Computed values

- Ti$_{2}$AlN (P6$_{3}$/mmc), Ag$_\text{Al}$ defect: r²SCAN net Bader charge of silver -1.48 e, Ag site moment, m(Ag) 0 μ_B, defect relaxation volume 3.3 Å3, shortest Ag-Ti interatomic distance 2.86 Å, shortest Ag-Al interatomic distance 2.94 Å
- molybdenum mononitride (MoN) (Pnma), additional atom of silver, having replaced one N by kick-out, that N pushed off its site: r²SCAN net Bader charge of silver -0.51 e, Ag site moment, m(Ag) 0 μ_B, defect relaxation volume 23.9 Å3, shortest Ag-Mo interatomic distance 2.43 Å, shortest Ag-N interatomic distance 2.66 Å
- bare Ag(111), surface Ag atom (bonded to 9 Ag, and to Cl and Mo of the adsorbate; level with the adsorbate-free surface's top heavy atom) beside the adsorbed product of the step MoCl5 → MoCl4* + Cl*, coverage 0.87 per nm²: r2SCAN on r2SCAN+rVV10 geometries (remark: may be in another magnetic state; the product may have lower forms) initial-state Bader charge of Ag (no core hole) 0.12 e
- interstitial Ag in amorphous ZrSiO$_{4}$, q = -1, ensemble mean over amorphous models, lowest-energy site in each: r²SCAN (remark: a learned potential made the glass) Ag Bader charge -0.04 e, total magnetic moment 0.0 μ_B